First-principles data

When NiLaO6Br (P312, no. 149) (at the lattice parameters of LaNiO6I) is calculated with HISS, the calculated energy band gap is 4.10 eV. When PbHfS3 (Pm-3m) is calculated with r2SCAN50, the calculated energy band gap is 3.75 eV.